DFT results

r2SCAN with independent particles and r2SCAN's gap, at long wavelengths run on Ca2IrH5 in I4mm finished: IPA birefringence Δn(0) in the static limit = 0.453, n(0) (IPA) = 2.51
r2SCAN+rVV10 with independent particles and HSE06's gap, at long wavelengths run on Ba2CuSbF2 in R3m finished: IPA birefringence Δn(0) in the static limit = 0.468, n(0) (IPA) = 2.62
r2SCAN+rVV10 with independent particles and r2SCAN+rVV10's gap, at long wavelengths run on Cs2GaBiH2 in Imm2 finished: IPA birefringence Δn(0) in the static limit = 0.609, n(0) (IPA) = 2.63
r2SCAN+rVV10 with independent particles and HSE06's gap, at long wavelengths run on α-P4S4 finished: IPA birefringence Δn(0) in the static limit = 0.044, n(0) (IPA) = 2.47
r2SCAN with independent particles and HSE06's gap, at long wavelengths run on B4P4N4Se3 in P3 finished: IPA birefringence Δn(0) in the static limit = 0.031, n(0) (IPA) = 1.88
r2SCAN with independent particles and HSE06's gap, at long wavelengths run on Rb2OTe in P31m finished: IPA birefringence Δn(0) in the static limit = 0.046, n(0) (IPA) = 1.95
r2SCAN+rVV10 with independent particles and HSE06's gap, at long wavelengths run on CsSn2Cl5 in I4/mcm finished: IPA birefringence Δn(0) in the static limit = 0.065, n(0) (IPA) = 2.01
r2SCAN+rVV10 with independent particles and HSE06's gap, at long wavelengths run on MgSnSeBr2 in Cmcm finished: IPA birefringence Δn(0) in the static limit = 0.086, n(0) (IPA) = 2.31
r2SCAN with independent particles and HSE06's gap, at long wavelengths run on Nb2O5 in P41212 finished: IPA birefringence Δn(0) in the static limit = 0.062, n(0) (IPA) = 2.16; vs experimental value: Nb2O5 (B, C2/c): refractive index = 2.64 (at 632.8 nm)
r2SCAN with independent particles and HSE06's gap, at long wavelengths run on AgNbMoO6 in P21 finished: IPA birefringence Δn(0) in the static limit = 0.133, n(0) (IPA) = 2.37
r2SCAN with independent particles and HSE06's gap, at long wavelengths run on BeIn2F4 in Pnma finished: IPA birefringence Δn(0) in the static limit = 0.154, n(0) (IPA) = 1.95
r2SCAN with independent particles and HSE06's gap, at long wavelengths run on ZnGeP2S6 in R3 finished: IPA birefringence Δn(0) in the static limit = 0.387, n(0) (IPA) = 2.61
r2SCAN+rVV10 with independent particles and HSE06's gap, at long wavelengths run on Cs2SrP6 in P6/m finished: IPA birefringence Δn(0) in the static limit = 0.587, n(0) (IPA) = 2.59
r2SCAN+rVV10 with independent particles and HSE06's gap, at long wavelengths run on LiGe2N3 in Cmc21 finished: IPA birefringence Δn(0) in the static limit = 0.012, n(0) (IPA) = 2.15
r2SCAN+rVV10 with independent particles and HSE06's gap, at long wavelengths run on SiICl in C2/m finished: IPA birefringence Δn(0) in the static limit = 0.303, n(0) (IPA) = 2.06
r2SCAN with independent particles and HSE06's gap, at long wavelengths run on Ba2MgMoN4 in P3121 finished: IPA birefringence Δn(0) in the static limit = 0.038, n(0) (IPA) = 2.33